Calculated properties

[PET-OMAD-S (machine-learned potential)] Ti6PdAu [Pm-3]: longitudinal speed of sound in a polycrystal = 5.325 km/s, transverse speed of sound in a polycrystal = 2.886 km/s, elastic Debye temperature = 382.3 K
[PBEsol] Ru4Zn3NiP4 [P-43m, No. 215]: longitudinal speed of sound in a polycrystal = 5.686 km/s, transverse speed of sound in a polycrystal = 2.421 km/s, elastic Debye temperature = 340.4 K
[PET-OMat-S (machine-learned potential)] BaSrSi [F-43m, No. 216]: longitudinal speed of sound in a polycrystal = 3.377 km/s, transverse speed of sound in a polycrystal = 1.874 km/s, elastic Debye temperature = 181.5 K
[PBEsol] BaSr2Si6 [R-3]: longitudinal speed of sound in a polycrystal = 5.391 km/s, transverse speed of sound in a polycrystal = 3.199 km/s, elastic Debye temperature = 368.8 K
[PBEsol] LaTi2CoIr [Cmcm, No. 63]: longitudinal speed of sound in a polycrystal = 4.452 km/s, transverse speed of sound in a polycrystal = 1.926 km/s, elastic Debye temperature = 246.1 K
[PBEsol] CsKLi2ZrSe4 [P2, No. 3]: longitudinal speed of sound in a polycrystal = 2.675 km/s, transverse speed of sound in a polycrystal = 1.481 km/s, elastic Debye temperature = 158.7 K
[PET-OMat-S (machine-learned potential)] MnCoNiCd [F-43m, No. 216]: longitudinal speed of sound in a polycrystal = 4.818 km/s, transverse speed of sound in a polycrystal = 2.388 km/s, elastic Debye temperature = 335.1 K
[BEEF-vdW] HfCo2Ag [P4/mmm, No. 123]: longitudinal speed of sound in a polycrystal = 4.777 km/s, transverse speed of sound in a polycrystal = 2.637 km/s, elastic Debye temperature = 358.1 K